Calculated properties

r²SCAN+rVV10 gives the reaction O-H* + AlCl3 → O-AlCl2* + HCl (first ligand exchange) on hydroxyl-terminated α-Al2O3(0001), 15.3 bridging OH per nm² (1.37 nm² cell) an Al–O distance for the bond formed in the reaction, in the product of 1.78 Å.
rev-vdW-DF2//r²SCAN+rVV10 gives MoO2Cl2 adsorbed on a full inhibitor layer of hexanethiol (bound by HexSH → C6H13S* + ½ H2; 5.6 per nm²), less one molecule per cell, on clean TiN(100) surface (1.78 nm² cell) (remark: not checked against measurements) a molecular adsorption energy, E(surface + molecule) − E(surface) − E(molecule) of -2.68 eV.
detailed balance with unit sticking on r²SCAN+rVV10//rev-vdW-DF2 predicts that CH3NH2 adsorbed on Si-terminated tetragonal MoSi2(112) (remark: the same calculation in rev-vdW-DF2 missed its lab check on binding energies) has a log10 k_des(200 °C) in s⁻¹ of 2.6, a log10 k_des(300 °C) in s⁻¹ of 5.0 and a log10 k_des(400 °C) in s⁻¹ of 6.6.
r²SCAN+rVV10 predicts that wurtzite GaN with Zn on 8.33% of the cation sites and Ti on 8.33% of the cation sites (stress-free, one quasi-random Ga40Zn4Ti4N48 cell, single domain) (remark: not checked against measurements) has an e33 piezoelectric coefficient of 0.90 C/m², an e31 piezoelectric coefficient of -0.43 C/m², an e15 piezoelectric coefficient of -0.26 C/m² and an effective piezoelectric stress coefficient e31,f of a clamped film of -0.70 C/m².
ωB97M-V/C-PCM//B3LYP-D4 gives the aqueous reaction HBr + Ga(OH)2(PH2)(H2O) → PH3 + GaBr(OH)2(H2O) (undissociated molecules at 1 mol/L in pure water, no explicit solvent) (remark: checked against only a few measurements) a change in Gibbs energy on reaction at 25 °C of -90.8 kJ/mol.
PBEsol at r²SCAN's lattice gives interstitial H in wurtzite ZnO (P63mc) (charge +1, C3v symmetry, local vibrational mode: the 3rd highest of 3, mostly of atoms other than the defect's H, in a phonon gap) (remark: its lab check passed, but had no case like this) a harmonic wavenumber of 331 cm⁻¹.
RPBE on rescaled r²SCAN geometries predicts that H hopping between interstitial positions in cubic Pt (platinum) (Fm-3m) (remark: the same calculation in r2SCAN missed its lab check on activation energies; run without spin, though r2SCAN would give the crystal moments) has a migration energy for three-dimensional diffusion excluding zero-point energy of 0.08 eV and a ZPE-corrected 3D migration barrier (ZPE from r2SCAN) of 0.07 eV.
r²SCAN + spin-orbit coupling + Boltzmann transport with a constant mean free path gives hexagonal NiYP (P6_3/mmc) (r2SCAN structure) (remark: the same calculation in r2SCAN missed its lab check) an ordinary Hall effect (OHE) coefficient in a weak a-axis magnetic field at 295 K (negative for electrons) of -3.02 ×10⁻¹⁰ m³/C, a weak-field ordinary Hall constant at 295 K for a c-axis field (positive if hole-like) of 6.75 ×10⁻¹⁰ m³/C and an ordinary Hall effect (OHE) coefficient averaged over orientations at 295 K (weak field, negative for electrons) of 0.238 ×10⁻¹⁰ m³/C.
HSE06 predicts that an O vacancy in amorphous Ga-Zn oxide (Ga:Zn = 1:5) (150-atom sample no. 2, Fermi level at the conduction band minimum, against ½O2) (remark: a learned potential made the glass; not checked against measurements) has a sum of the lowest formation energy and the long-range migration barrier, charge +2 of 4.44 eV.
r²SCAN+rVV10 gives the reaction Ga(HCOO)3* → Ga vacancy + Ga(HCOO)3(g) at a top Ga atom (originally bonded to 5 F) on fivefold site of GaF3(01-12) (2.01 nm² cell) (remark: not checked against measurements; a state may be metastable) an energy required for desorption of the etch product of 5.27 eV.
r2SCAN predicts that an O atom (bonded to 2 In and 1 Ga; to 3 In and 1 Ga without the defect; 2.60 Å from the defect) at interstitial H (charge +1; as a hydroxyl; nearest metals Ga at 2.3 Å, In at 2.6 Å, In at 2.8 Å, In at 3.0 Å and In at 3.0 Å) in amorphous In-Ga oxide (In:Ga = 3:1) (remark: not checked against measurements; a learned potential made the glass; without the cell's charged background, about 0.2 eV higher per unit of positive charge; with the core hole its sign may differ) has an initial-state ΔBE(O 1s) vs. the O mean in the defect-free film of -0.56 eV and an O 1s BE shift (initial state only, same atom, defective minus pristine) of -0.64 eV.
PBEsol + Boltzmann transport predicts that hexagonal vanadium diboride (remark: the same calculation in r2SCAN missed its lab check) has a ρa(673 K), phonon-limited of 23.6 μΩ-cm, an electrical resistivity due to phonon scattering at 673 K, current along c of 18.1 μΩ-cm and an average electrical resistivity over crystal directions at 673 K, phonon scattering only of 21.4 μΩ-cm.
HSE06-D3//r²SCAN+rVV10 predicts that bis(hexafluoroacetylacetonato)palladium adsorbed on α-cristobalite SiO2(101) with 4.9 single silanols per nm² (coverage 0.61 per nm², intact) (remark: the same calculation in r2SCAN+rVV10 missed its lab check) has an E_slab+ads − E_slab − E_ads,free of -1.10 eV.
binary-encounter-Bethe (BEB) theory on Hartree-Fock orbitals with an ωB97M-V threshold gives gaseous Zr(OEt)2 (name: diethoxozirconium) (remark: not checked against measurements; Hartree-Fock's electronic state may differ from DFT's; a ground state's spin is unsure; spin-contaminated) a k_ion (Maxwellian electrons, kBT = 2 eV) of 2.8e-15 m³/s, a k_ion (Maxwellian electrons, kBT = 3 eV) of 1.1e-14 m³/s, a k_ion (Maxwellian electrons, kBT = 5 eV) of 4.1e-14 m³/s and a k_ion (Maxwellian electrons, kBT = 10 eV) of 1.6e-13 m³/s.
r2SCAN predicts that a Zn atom (bonded to 4 O; 3.12 Å from the defect) at interstitial H (charge +1; as a hydroxyl; nearest metals Zn at 2.5 Å, In at 2.5 Å, In at 2.7 Å, In at 2.7 Å and In at 2.8 Å) in amorphous In-Zn oxide (In:Zn = 1:2) (remark: such values missed their lab check; a learned potential made the glass) has a ⁶⁷Zn C_Q of 21.4 MHz and an EFG tensor asymmetry of 0.57.
PBEsol ΔSCF on r²SCAN+rVV10 geometries gives an N atom (in N2; bonded to N, and to Ni of the surface) of reacted N2O (split into N2 (on Ni) and O (on Al and Ni)) on clean NiAl(110) surface (coverage 1.08 per nm²) (remark: its lab check passed, but had no case like this; other products may be lower) a BE(N 1s) relative to the Fermi edge with single-line experimental calibration of 400.64 eV.
PBEsol ΔSCF on r²SCAN+rVV10 geometries predicts that a surface Ga atom (bonded to 3 As, and to C of the adsorbate; 0.1 Å below the adsorbate-free surface's top heavy atom) beside reacted InMe3 (split into C2H6In (on As) and CH3 (on Ga)) on clean GaAs(110) surface (coverage 0.74 per nm²) (remark: its lab check passed, but had no case like this; its calibration, in a metal, may not carry over; other products may be lower) has a Ga 2p3/2 core-level binding energy (CLBE, from the surface's pre-adsorption vacuum level, aligned to one measured peak) of 1121.28 eV.
RPBE on PBEsol geometries predicts that interstitial H at the ⟨100⟩ edge dislocation in W (Im-3m) (Burgers vector ⟨100⟩, line along ⟨011⟩, glide plane (011), one defect per 8.9 Å of line) (remark: the same calculation in r2SCAN missed its lab check) has a defect–dislocation binding energy, positive for attraction of 1.22 eV.
rev-vdW-DF2 gives substitutional Cl at the Se site in a freestanding 2H-WSe2 monolayer under a tensile biaxial strain of 2% (remark: depends on the cell's size; a carrier spreads over the cell; a lower bound, as the guest's own compounds aren't counted; not checked against measurements) an E_f (q = 0, W-rich, μ_Cl from Cl2 gas) of 0.30 eV and an E_f (q = 0, Se-rich, μ_Cl from Cl2 gas) of 1.02 eV.
PBEsol ΔSCF on HSE06 geometries gives a Ga atom (bonded to 2 O at 1.85 to 1.95 Å and 2 As at 2.46 to 2.48 Å; 0.5 Å into the GaAs from the interface) in a stack of Ga-terminated GaAs(001) capped with Al2O3 (remark: atoms' shifts narrowly missed their lab check; one small model of the interface) an EB − ⟨EB⟩ for Ga 2p (average taken inside the GaAs) of 0.32 eV, an initial-state Ga 2p binding-energy shift with respect to the average line position in the GaAs interior of -0.31 eV and a final-state part of the Ga 2p CLS (vs. GaAs interior mean) of 0.63 eV.
PBEsol + spin-orbit coupling + Boltzmann transport predicts that CsCl-type IrAl(110) capped with a thin melt-quenched SiO2 layer (layer of 38 atoms per nm², mean of 2 samples, 101 Å² surface cell) (remark: the same calculation in r2SCAN missed its lab check on pure metals; a learned potential made the layer; a wider cell would probably scatter more) has a diffusivity of surface scattering, 1 - p (0 if perfectly specular) of 0.421, a surface-scattering contribution to the resistivity–thickness product per surface, thick-film limit, averaged over current directions of 18.27 μΩ cm nm, a (ρ − ρ_bulk)·d per surface of a thick film, current parallel to [001] of 15.71 μΩ cm nm and a (ρ − ρ_bulk)·d per surface of a thick film, current parallel to [1-10] of 20.73 μΩ cm nm.
harmonic transition-state theory on r²SCAN+rVV10//rev-vdW-DF2 gives the reaction MoOBr4* → MoBr4* + O* on Mo/N-terminated β-Mo2N(001) (remark: the same calculation in rev-vdW-DF2 missed its lab check on barriers; the path may rise further; a much lower path may exist; only an estimate, as no saddle converged; further bonds break past the saddle) a log10 of the rate constant of the forward reaction in s⁻¹ at 200 °C of -3.5, a log10 of the rate constant of the forward reaction in s⁻¹ at 300 °C of -0.7, a log10 of the rate constant of the forward reaction in s⁻¹ at 400 °C of 1.3 and a log10 of the reaction probability per incident gas molecule at 300 °C of 0.0.
r²SCAN+rVV10 gives a slab model of the monoclinic HfO2 (-111) surface (P21/c, free-standing, 5 cation layers) (in-plane lattice relaxed, with areas as cut, bare) (remark: not checked against measurements) a surface energy γ (mean of both faces) of 1.47 J/m2, an excess energy over the monoclinic bulk crystal (space group P21/c) of 400.5 meV per cation and a magnitude of the vacuum potential step across the slab of 0.00 eV.
LAK predicts that cubic IrSc2 (Fd-3m) (r2SCAN structure) has a vF (Fermi-surface average) of 1.33 ×10⁵ m/s.
r²SCAN+rVV10 predicts that Co grown pseudomorphically on Ir(100) (remark: this method missed its lab check on wetting) has a first-layer binding energy per atom with respect to isolated gas-phase atoms (positive if bound) of 5.18 eV and an energy of the substrate-capped first monolayer relative to the uncapped overlayer, per film atom of 0.37 eV.
r²SCAN+rVV10 gives a free-standing (001) slab of nonpolar orthorhombic (Pbcn) ZrO2 with 6 cation layers (indexed on a 5.0 × 5.6 × 5.2 Å cell, with 2 H2O taken up on each face per 28 Å² cell) (remark: not checked against measurements; the Pbcn crystal isn't quite a minimum; it may have no barrier to the lower form; only metastable) a cation layer 1 effective coordination number (layers numbered from the surface, mean of top and bottom) of 5.8, a cation layer 2 effective coordination number (layers numbered from the surface, mean of top and bottom) of 5.7 and a cation layer 3 effective coordination number (layers numbered from the surface, mean of top and bottom) of 5.7.
rev-vdW-DF2 on r²SCAN+rVV10 geometries gives the reaction Si-CH3 + H2S → Si-SH + CH4 of one molecule with one Si-CH3 bond in organosilica glass (SiCOH) with Si:CH3 = 3:2 (model composition Si27C18O45H54) (at one 1.83 Å bond picked for a low transition state, with the attacked Si bonded to 3 O and 1 C, and the leaving C to 3 H and 1 Si at angles of 111°, 111° and 111° to the bond) (remark: barely checked against measurements; the glass is a bond-switching model; probably about 0.2 eV too low, to judge by coupled cluster on molecules) a transition-state energy relative to the gas-phase molecule and pristine glass of 1.97 eV and an activation energy Ea from the lowest-energy pre-reaction state at the bond of 2.08 eV.
PBE0-D3(BJ)//ωB97X-D3(BJ) predicts that the reaction CH2Cl2(g) + e⁻ → CH2Cl(g) + Cl⁻(g) (remark: not checked against measurements) has a thermochemical threshold at 0 K of -0.22 eV.
r2SCAN predicts that an In atom (bonded to 5 O at 2.09 to 2.17 Å) (the lower in coupling of 2 such) in glassy In2O3 (defect-free, quenched sample 3) (remark: such values missed their lab check, which had only other elements; a learned potential made the glass) has a ¹¹⁵In NQCC (C_Q) of 122 MHz and an EFG tensor asymmetry of 0.57.
HSE06 ΔSCF on r²SCAN+rVV10 geometries predicts that a surface Si atom (bonded to 4 N; 3.6 Å below the adsorbate-free surface's top heavy atom) beside intact adsorbed Hf(NMe2)4 on a-Si3N4 with 4.3 NH2 sites and 4.3 NH sites per nm² of surface (coverage 0.86 per nm²) (remark: its lab check passed, but had no case like this; one small patch, and a learned potential made the glass; the surface is metastable, as it has a lower form; a bond of the surface opens) has a Si 2p3/2 core-level binding energy (CLBE, from the surface's pre-adsorption vacuum level, aligned to one measured peak) of 105.40 eV and a Si 2p3/2 relative binding energy (substrate line set to zero) of 0.13 eV.
r²SCAN with half a core hole gives an O atom (of a hydroxyl; neighbours Ga at 2.09 Å (which has 5 O), Ga at 2.10 Å (5 O), Zn at 2.15 Å (4 O); H at 0.968 Å; 0.97 Å from the defect) at interstitial H (charge +1; as a hydroxyl; nearest metals Ga at 2.4 Å, Ga at 2.5 Å, Ga at 2.5 Å, Ga at 2.6 Å and Zn at 2.8 Å) in low-density amorphous InGaZnO4 (5.24 g/cm³) (remark: such values missed their lab check; a learned potential made the glass) an O K-edge NEXAFS onset shift referenced to the same atom without the defect of 2.08 eV and an O K-edge XAS centroid shift vs. the same atom in the defect-free structure of 1.02 eV.
r²SCAN+rVV10 on r²SCAN geometries predicts that decohesion between adjacent (001) planes in tetragonal WSi2 (tungsten disilicide) (I4/mmm) (C11b structure, cut between atomic planes 1.32 Å apart, with Si outermost on both sides) (remark: not checked against measurements) has a Griffith work of fracture after relaxation in a 1×1 in-plane cell (both fracture surfaces together) of 5.93 J/m2, a rigid W_sep (both faces together, unrelaxed) of 6.01 J/m2 and a rigid-block cohesive strength estimated at the separation of maximum traction in r2SCAN of 38.8 GPa.